Calculated properties

Crystal  Case  Theory  Remark  Segregation energy from the fifth atomic layer to the fourth atomic layer (negative if favourable) [eV]
4H-SiC(11$\bar{2}$0):H surface  neutral O atom on C's site, in-plane supercell area of 1.07 nm²  r²SCAN+rVV10  this method missed its lab check; includes a rearrangement of the surface; the dopant has lost some of that site's bonds  0.10